Computed values

The reaction [C4H10N]* + Mo(CO)6 → [C4H10N]Mo(CO)5* + CO at a full inhibitor layer of butylamine (bound by BuNH2 → C4H10N* + ½ H2; 5.6 per nm²) on clean TiN(100) (1.78 nm² cell) was studied in optB88-vdW//r²SCAN+rVV10 (remark: not checked against measurements; from a constrained structure, not a true saddle; its electronic state is in doubt), where its reaction barrier from the adsorbed state equals 4.01 eV.